Computed values

| Compound | System | Method | Remark | Result |
|---|---|---|---|---|
| Al3O3N in non-crystalline form | reaction Al-O + HBr → Al-Br + H-O of one molecule with one Al-O bond, lowest value found among bonds of this type | r2SCAN on r2SCAN+rVV10 geometries | the same calculation in r2SCAN+rVV10 missed its lab check on reaction energies; a learned potential made the glass; the search is unsure in glasses with a metal | reaction energy relative to the gas-phase molecule and the pristine glass (negative = exothermic) 1.17 eV |
| insertion reaction IrCl(CO)3 + SiF2 → Ir(SiClF2)(CO)3 in the gas phase | - | CCSD(T)//ωB97X-D3(BJ) | the same calculation in ωB97M-V missed its lab check on transition metals' reaction enthalpies | ΔH_rxn at 298 K -213.0 kJ/mol |